First-principles data

SiGe (Pmma) by GFN1-xTB (tight binding) → calculated band gap Eg 0.3 eV [expt.: Si0.5Ge0.5 (alloy, amorphous): optical gap = 1.45 eV (film, hydrogenated a-Si,Ge:H, about 50 at.% Ge, glow discharge, Tauc plot)]
Hf₂Zr₃NbN₆ (P3m1) by PET-OMat-S (machine-learned potential) → lowest zone-center optical phonon frequency (negative if imaginary) 61.21 1/cm
NiPtO₄, atomically thin sheet by r²SCAN → E_vac − E_CBM 6.9 eV
perovskite SrTaNO₂ (I4/mcm), +1.2% equibiaxial strain in (001) by GGA-PBEsol → strain perpendicular to the (001) plane -0.540 %